DFT results

Task: estimate the PBEsol+D3(BJ) result for a (010)-oriented Mg₂Cd₂S₃Se surface in Cm (film 10.3 angstroms in thickness).
Answer: VBM depth below vacuum 6.0 eV

Task: estimate the WC result for a Sr_La center (11-fold site) in La₅Ni₅Cu₂ in C2/m (1 in every 15 substituted).
Answer: average DOS within approximately ±0.4 eV of the Fermi level 0.699 states/eV per atom

Task: estimate the SCAN+rVV10 result for a Se_Ni center (site 2 of 3) in Ba₆Ni₅O₁₅ in R32 (1 in every 5 substituted).
Answer: net spin magnetisation per cell 4 μB and largest local spin magnetic moment μ_spin 1.617 μB

Task: estimate the HSE result for a Pd_Ir center in Sr₂IrNi in R3m (1 in every 7 substituted).
Answer: average DOS within approximately ±0.4 eV of the Fermi level 0.484 states/eV per atom

Task: estimate the r²SCAN result for a thin (10-10)-oriented layer of Ti₂ZnN (approx. thickness 13 Å, Zr instead of the outermost Ti).
Answer: average DOS within approximately ±0.2 eV of the Fermi level 0.548 states/eV per atom

Task: estimate the PET-OMAD-S (machine-learned potential) result for a neutral Ti_Si center (next to 5 Si, 1 Ti, 3 W and 1 Zr) in ZrTiW₂Si₈ in C222 (24-atom cell, μi = μi(pure element)).
Answer: formation enthalpy 0.6 eV

Task: estimate the PET-OMAD-S (machine-learned potential) result for Zr₃HfTi₂Ge₂P in Amm2.
Answer: formation energy from the elements -1.0 eV atom⁻¹

Task: estimate the HISS+SOC result for a (100)-oriented Rb₄KF₅ surface in I4/mmm (film 5.9 angstroms in thickness).
Answer: VBM depth below vacuum 7.4 eV

Task: estimate the r²SCAN result for a neutral Hf vacancy (site 2 of 4) in VHf4TaC6 in P1 (36-atom cell).
Answer: avg. 1NN radial relaxation around the defect (+ outward, − inward) 0.069 Å and maximum host-atom displacement Δr_max 0.147 Å

Q: What does vdW-DF3-opt2 give for AuGaS₂ in R-3m?
A: The calculated widest DOS gap near the Fermi level EF is 0.555 eV and the calculated gap between the highest occupied and lowest unoccupied levels is 0.555 eV.

Q: What does GGA-PBEsol give for a Cs_Ba center (7-fold site) in Ba₂MgAs₂ in Cmc2₁ (1 in every 12 substituted)?
A: The substitution energy is 2.5 eV.

Task: estimate the r²SCAN+SOC result for a (110)-oriented ZrAuZn₂ surface in Fm-3m (film 4.5 angstroms in thickness).
Answer: surface energy γ 1.1 J/m²

Task: estimate the HSE result for a neutral Ag vacancy (site 2 of 2) in Ag3Sn in I4/mmm (32-atom cell) (remark: doubtful).
Answer: average DOS within approximately ±0.4 eV of the Fermi level 0.231 states/eV per atom

Task: estimate the HSE result for a neutral Al_Ga center (next to 1 As and 3 P) in Ga₃Al₄P₆As in R3m (42-site supercell).
Answer: calculated widest DOS gap near the Fermi level EF 1.835 eV and calculated gap between the highest occupied and lowest unoccupied levels 1.835 eV

Q: What does revTPSS give for a neutral Sr-on-Te antisite in SrTeO4 in C2/c (24-atom cell, from the pure elements) (remark: doubtful: it includes the strain energy of another functional's geometry)?
A: The formation enthalpy is 3.2 eV.

Q: What does HSE give for N substituting for O (site 4 of 4) in MgZn3O4 in Pm (6.25% N)?
A: The calculated gap between the highest occupied and lowest unoccupied levels is 1.526 eV, the net spin magnetisation per cell is 1 μB and the largest local spin magnetic moment μ_spin is 0.514 μB.